Simulation summary

At the PBEsol level, Y3Sc4N7 (space group R3m) shows a shear modulus (Hill average) of 141.5 GPa, a Young's modulus (Hill average) of 340.3 GPa, an elastic constant C11 of 374.3 GPa, an elastic constant C12 of 99.26 GPa and an elastic constant C13 of 95.14 GPa.
At the MACE-MPA-0+D3(BJ) (machine-learned potential) level, Se5S (space group C2, #5) (remark: doubtful: it relaxed to a cell whose proportions differ from the given one's by over 8%) shows a shear modulus (Hill average) of 6.57 GPa, a Young's modulus (Hill average) of 17.69 GPa, a highest zone-centre vibration of the computed cell of 285.1 cm⁻¹, an energy of mixing from Se and S in the P3121 structure of 14.24 meV/atom and a Poisson's ratio (Hill average) of 0.346.
According to SevenNet-l3i5 (machine-learned potential), Ta3Hf3Sb2 (space group Pmm2) has a shear modulus (Hill average) of 50.86 GPa, a Young's modulus (Hill average) of 137.1 GPa and a highest zone-centre vibration of the computed cell of 178.0 cm⁻¹.
At the PET-OMAD-S (machine-learned potential) level, HgZnSeTe (space group P3m1, #156) shows a shear modulus (Hill average) of 17.73 GPa, a Young's modulus (Hill average) of 47.45 GPa, an elastic constant C11 of 72.14 GPa, an elastic constant C12 of 39.90 GPa, an elastic constant C13 of 30.55 GPa and an elastic constant C33 of 94.96 GPa.
At the MACE-MPA-0+D3(BJ) (machine-learned potential) level, NaLiN2O6 (space group R-3, #148) shows a shear modulus (Hill average) of 20.53 GPa, a Young's modulus (Hill average) of 52.45 GPa, a highest zone-centre vibration of the computed cell of 1353 cm⁻¹, an energy of mixing from NaNO3 and LiNO3 in the R-3c structure of 2.769 meV/atom, a Poisson's ratio (Hill average) of 0.277 and a longitudinal speed of sound in a polycrystal of 5.404 km/s.
At the SevenNet-0 (machine-learned potential) level, SnSi2Ge3 (space group Imm2) shows a shear modulus (Hill average) of 18.80 GPa and a Young's modulus (Hill average) of 50.74 GPa.
In the lab, S (Fddd) shows a Young's modulus of 19.4 GPa. In the lab, S (amorphous, glassy) shows a Poisson's ratio of 0.379 (273 K). In the lab, S (orthorhombic, Fddd) shows a shear modulus of 5.3 GPa (single crystal, 298 K, isotropic aggregate value). According to revPBE+D3(BJ), S (space group P3221) has a shear modulus (Hill average) of 14.08 GPa, a Young's modulus (Hill average) of 35.01 GPa and a Poisson's ratio (Hill average) of 0.244.
At the PET-OMAD-S (machine-learned potential) level, Au2CdHfSn2 (space group R3m, #160) shows a shear modulus (Hill average) of 23.73 GPa, a Young's modulus (Hill average) of 65.81 GPa, an elastic constant C11 of 132.1 GPa, an elastic constant C12 of 81.66 GPa, an elastic constant C13 of 76.85 GPa and an elastic constant C33 of 134.7 GPa.
In the lab, Ag (Fm-3m) shows a shear modulus of 30 GPa (bulk), a Young's modulus of 81 GPa, a C11 of 124 GPa (single crystal, 300 K), a C12 of 93.7 GPa (single crystal, 300 K, adiabatic) and a C44 of 46 GPa (fcc, single crystal). According to PET-OMat-S (machine-learned potential), fcc Ag has a shear modulus (Hill average) of 21.85 GPa, a Young's modulus (Hill average) of 60.52 GPa, an elastic constant C11 of 102.4 GPa, an elastic constant C12 of 79.88 GPa and an elastic constant C44 of 33.95 GPa.
At the PBEsol+D3 level, cubic inverse perovskite Ca3GeO (remark: doubtful) shows a shear modulus (Hill average) of 56.69 GPa, a Young's modulus (Hill average) of 133.0 GPa, an elastic constant C11 of 145.2 GPa, an elastic constant C12 of 28.95 GPa, an elastic constant C44 of 55.77 GPa and a Poisson's ratio (Hill average) of 0.173.
At the SevenNet-l3i5 (machine-learned potential) level, Al5InAs4Sb2 (space group C222, #21) shows a shear modulus (Hill average) of 24.38 GPa, a Young's modulus (Hill average) of 64.16 GPa, a highest zone-centre vibration of the computed cell of 349.3 cm⁻¹, an energy of mixing from In3As2Sb and Al3As2Sb in the I-4m2 structure of 5.424 meV/atom, a Poisson's ratio (Hill average) of 0.316 and a Vickers hardness (empirical estimate) of 3.682 GPa.
According to PET-OMAD-S+D3(BJ) (machine-learned potential), Hf2ZrS3Se3 (space group Cm, #8) has a shear modulus (Hill average) of 32.25 GPa, a Young's modulus (Hill average) of 77.91 GPa and a Poisson's ratio (Hill average) of 0.208.